Simulation summary

We ran HSE06 (partly with r2SCAN force constants) + T-matrix and Boltzmann transport on the Au interstitial (Au_{i}) in β-silicon nitride (charge state +1, free-carrier scattering neglected, defect concentration 1 × 10²⁰ cm⁻³, directionally averaged) (remark: the same calculation in r2SCAN missed its lab check on dopants that give free carriers; the defect's scattering is probably a little low; this method makes the pure crystal's conductivity far too high; a defect's relative effect may be much too large) and found that its drop in κ_lat at room temperature is 43 %.